Computed values

| crystal | space group | case | functional | remark | result |
|---|---|---|---|---|---|
| MoBr4 on Mo3Si(110) with Si termination and an Mo precoverage of 17.7 per nm² | - | surface cell area 1.35 nm² | r2SCAN+rVV10//rev-vdW-DF2 | the same calculation in rev-vdW-DF2 missed its lab check on clean surfaces; an adsorbed state may be short-lived; it may split as it lands | surface binding energy of the adsorbate, E_b (negative if bound) -7.75 eV |
| Ti monomer on bare TaC(100) | - | - | transition-state theory on r2SCAN+rVV10 | this method missed its lab check on barriers; a lower route may have been missed; functionals disagree on its spin | Γ_hop per path in the easiest direction at 25 °C 7e+06 s⁻¹; Γ_hop per path in the easiest direction at 100 °C 8.7e+07 s⁻¹; Γ_hop per path in the easiest direction at 250 °C 1.5e+09 s⁻¹; Γ_hop per path in the easiest direction at 400 °C 7.4e+09 s⁻¹ |
| Ni2Al3 | P-3m1 | Ge diffusion by exchange with a vacancy, initial configuration Ge on Ni site plus V(Ni), ground-state pair has Ge shifted to the Al site | RPBE on r2SCAN geometries | not checked against measurements; an upper bound; activation energies built on it missed their lab check | in-plane migration barrier, (001) plane 2.57 eV; upper bound on the migration barrier for three-dimensional diffusion 2.81 eV; energy of the highest solute–vacancy exchange transition state above the lowest-energy solute–vacancy pair 1.74 eV |
| A-La2O3 | - | Zn_La, charge +1, spin 1, about Cs symmetry, nucleus: La with 7 O at 2.35 to 2.81 Å, 2.76 Å from the atom with the most spin, mean of 2 alike | r2SCAN on HSE06 geometries | a lower, rearranged state exists | spin density integrated over the atom's Voronoi cell -0.006 electrons |
| c-In2O3 | - | vanadium incorporated on the In sublattice, charge 0, spin 1, on the In site with 6 O at a mean 2.19 Å, about C2 symmetry, nucleus: In with 6 O at 2.12 to 2.25 Å, 3.82 Å from the atom with the most spin, mean of 2 alike | PBEsol on HSE06 geometries | - | ¹¹⁵In nuclear quadrupole coupling constant -109 MHz; spin density integrated over the atom's Voronoi cell 0.001 electrons |
| monoclinic HfO2 | P21/c | Zr on Hf's site next to interstitial N, charge +2, spin 1/2, about C1 symmetry, nucleus: Hf with 7 O at 2.03 to 2.43 Å, 3.28 Å from the atom with the most spin | PBEsol on HSE06 geometries | - | spin density integrated over the atom's Voronoi cell 0.010 electrons |
| Ir_i in a-SiOCN:H (11% H) | - | charge state q = -1, electron chemical potential at midgap, average over the cells' most stable sites | HSE06 on r2SCAN geometries | not checked against measurements; the glass is a bond-switching model | dissolution energy with respect to a free Ir atom -3.46 eV |
| AlN with dual cation substitution by Li (2.08%) and Si (4.17%) in the layered-hexagonal (h-BN-type) phase, layers held planar | - | stress-free, Al45Si2LiN48 SQS supercell, one configuration | LDA | the same calculation in HSE06 missed its lab check | calculated bandgap (counting any defect levels) 3.47 eV |
| diamond-cubic Ge | Fd-3m | Co on Ge's site, at the measured lattice, charge -1, spin 1, about C3v symmetry, nucleus: Ge with 4 Ge at 2.45 to 2.46 Å, 6.14 Å from the atom with the most spin, mean of 3 alike | DD-PBE0 on HSE06 geometries | a mean over unlike nuclei or directions; sensitive to the k-mesh; the isotropic part lacks core polarization | ⁷³Ge Fermi contact hyperfine interaction -3.38 MHz; anisotropic ⁷³Ge hyperfine coupling constant b (A∥ = a + 2b) 0.13 MHz |
| aqueous reaction Si(NH2)2(OH)-NHSiH3 + F⁻ (Si–N cleavage, SiN_x cluster model) | - | associative attack at 1 molar etchant, with 6 more water molecules included explicitly | ωB97M-V/C-PCM//B3LYP-D4 | this method missed its lab check; the change with temperature is unreliable; ωB97M-V's Si-N barriers are far below those from measured etch rates | lg(k/s⁻¹) per bond from Eyring theory at 80 °C and c(etchant) = 1 mol/L 2.1 |
| atomic H adsorbed on Mo(321) precovered with 1.8 acac per nm² | - | 1.67 nm² cell, acac: acetylacetonate | rev-vdW-DF2 | this method missed its lab check on clean surfaces; the layer has a lower arrangement that the search missed | formation energy relative to H2(g) -0.94 eV |
| clean (100) facet of MgO | - | ordered monolayer of the amine C6H7N (R-NH2 → RNH2*, R = phenyl), molecules packed at 3.79 per nm², 2 to a cell | BEEF-vdW on rev-vdW-DF2 geometries | this kind of calculation missed its lab check; such changes were mostly too negative | work function change upon coating (vacuum level shift, no band bending) -0.53 eV |
| Ca-doped wurtzite ZnO with Ca on 25% of cation sites | - | (0001)-oriented film at +3% epitaxial strain, biaxial, one Zn36Ca12O48 special quasirandom structure, uniform switching through the hexagonal layered (h-BN-type) phase | r2SCAN+rVV10 | not checked against measurements | ΔE_sw (switching barrier) 62.7 meV per formula unit; relative energy of the reversed state (initial state = 0, dopants not redistributed) 1.9 meV per formula unit; P_sp (half the switching charge along c) 53.6 μC/cm2 |
| WN | Pm-3m | dissolved Sb, chemical potentials bounded by the elemental phases or spontaneous vacancy formation, competing compounds not considered | PBEsol on r2SCAN geometries | not checked against measurements | equilibrium E_a for interstitial diffusion from the ground-state site, W-rich 5.09 eV; equilibrium E_a for interstitial diffusion from the ground-state site, N-rich 6.19 eV |
| near-interface Ga vacancy in an a-HfO2/a-InGa3Zn2O8 stack | - | depth in a-InGa3Zn2O8 = 3.0 Å, relative to interface 1 | HSE06 | one site in one model; the glass itself may hold the carrier; the defect moves or rebonds away from this site; includes a wider rearrangement of the stack; this method missed its lab check | trap energy E_T − E_V for the +3/+2 transition, with respect to the a-InGa3Zn2O8 valence band 0.78 eV |
| the reaction RuCl2(CO)2* → RuCl2(CO)* + CO* on Al/Ru-terminated RuAl(110) | - | - | optB88-vdW//rev-vdW-DF2 | this method puts whole depositions too far uphill | ΔE_rxn (species adsorbed separately) -0.10 eV |